ωB97X-D3(BJ) run on encounter complex for gas-phase conversion of MoF₆ and AlH₃ into MoHF₅ and AlH₂F by ligand exchange, multiplicity: singlet finished: length of the Mo–F bond that is cleaved in the reaction = 1.88 angstrom, Mayer bond order (MBO) of the Mo–F bond cleaved during the reaction = 0.68, length of the Al–H bond that is cleaved in the reaction = 1.59 angstrom, Mayer bond order (MBO) of the Al–H bond cleaved during the reaction = 0.95, r_Mo–H (bond formed during the reaction) = 3.72 angstrom, Mayer bond order of the Mo–H bond formed in the reaction = 0.00
RPBE on rev-vdW-DF2 geometries run on single Sn atom on freestanding pristine monolayer 1H-TaS₂ (remark: not checked against measurements) finished: ΔE‡ for passage through the sheet, relative to the landing site = 5.96 eV
transition-state theory on r2SCAN+rVV10 run on amorphous Si₂N₂O slab bearing NH₂ (1.7 nm⁻²), OH (3.4 nm⁻²) and NH (3.4 nm⁻²), HfCl4 adsorbed on a full inhibitor layer of (dimethylamino)trimethylsilane (bound by SiMe3(NMe2) + H* → SiC3H9* + C2H7N; 2.5 per nm²), less one molecule per cell,, 1.18 nm² surface unit cell, gas-phase pressure of 10 Pa (remark: not checked against measurements; one patch of a glass that a learned potential made; the slab has a lower form; with estimated vibrations) finished: log10 θ_mol,eq (fractional, non-reactive) at 250 °C = -3.9
r2SCAN with semicore states run on a-In–Ga–Zn–O with cation ratio In:Ga:Zn = 5:1:3, In atom (bonded to 6 O at 2.11 to 2.40 Å) (the lower in coupling of 2 such), non-defective cell, melt-quench realization 1 (remark: such values missed their lab check, which had only other elements; a learned potential made the glass; the sign means little, as η is near 1) finished: ¹¹⁵In C_Q = -59 MHz
PBE0-D3(BJ)//ωB97X-D3(BJ) run on gas-phase oxidative addition Rh(C2H4)2(acac) + NH3 → RhH(C2H4)2(acac)(NH2), acac: acetylacetonate (remark: the same calculation in ωB97M-V missed its lab check on transition metals' reaction enthalpies) finished: H(products) − H(reactants) at 298 K = 115.5 kJ/mol
r2SCAN run on a-In–Ga–Zn–O with cation ratio In:Ga:Zn = 1:1:4, O atom (bonded to 1 In and 4 Zn; to 1 In and 3 Zn without the defect; 3.88 Å from the defect) at interstitial H (charge -1; as a hydroxyl; nearest metals Zn at 2.2 Å, Zn at 2.3 Å, In at 2.5 Å, Zn at 2.7 Å and Zn at 2.9 Å) (remark: such values missed their lab check; a learned potential made the glass; metals trap two of the electrons, and in HSE06 such forms are almost never as stable as charge +1; includes a lasting rearrangement of the glass) finished: ¹⁷O C_Q = 2.29 MHz, quadrupole asymmetry parameter η = 0.89
r2SCAN+rVV10 run on adsorbate-free Ir(111), Si atom (in C2H6ClSi; bonded to 2 C and Cl, and to Ir of the surface) of reacted SiMe2Cl2 (split into C2H6ClSi (on Ir) and Cl (on Ir)), surface coverage 0.98 nm⁻² (remark: other products may be lower) finished: d(Si–C) = 1.87 angstrom, d(Si–Cl) = 2.23 angstrom, r(Si_ads–Ir_surf) = 2.32 angstrom, vertical position with respect to the top non-H surface atom prior to adsorption = 2.4 angstrom
r2SCAN with semicore states run on amorphous InGaZnO4 of low density (5.53 g/cm³), Ga atom (bonded to 5 O at 1.84 to 2.26 Å), defect-free, quenched sample 8 (remark: such values missed their lab check; a learned potential made the glass) finished: quadrupole interaction constant C_Q of the ⁷¹Ga nucleus = -15.3 MHz
LAK on r2SCAN geometries run on a-In–Ga–Zn–O with cation ratio In:Ga:Zn = 1:3:6, In atom (bonded to 6 O at 2.08 to 2.27 Å), non-defective cell, melt-quench realization 2 (remark: such values missed their lab check, which had only other elements; a learned potential made the glass) finished: ¹¹⁵In C_Q = -197 MHz
r2SCAN+rVV10 run on Si(111) whose top-layer Si atoms each carry one F, etch step (*Si)3SiF + CF3(g) → (*Si)2SiF(CF3) + *Si• (CF3• breaking the Si-Si back bond), 1.15 nm^2 surface supercell finished: ZPE correction to E_a (from the adsorbed state) = -0.01 eV, difference in zero-point vibrational energy between the transition state and the separated reactants = 0.01 eV, ZPE correction to the adsorption energy before reaction = 0.02 eV
transition-state theory on optB88-vdW//r2SCAN+rVV10 run on clean platinum (111) surface, H2 adsorbed, 1.07 nm² surface unit cell, gas-phase pressure of 10 Pa (remark: not checked against measurements; its electronic state is in doubt) finished: log10 θ_mol,eq (fractional, non-reactive) at 250 °C = -6.0
r2SCAN+rVV10 run on layered hexagonal (held flat) Al0.67Sc0.33N with B on 8.33% of the cation sites, clamped to the wurtzite phase's (0001) plane at -1% biaxial strain, one quasi-random Al28Sc16B4N48 cell finished: mean atomic charge of Al from Bader analysis = 2.51 e, mean atomic charge of Sc from Bader analysis = 1.86 e, mean atomic charge of B from Bader analysis = 2.26 e, mean atomic charge of N from Bader analysis = -2.27 e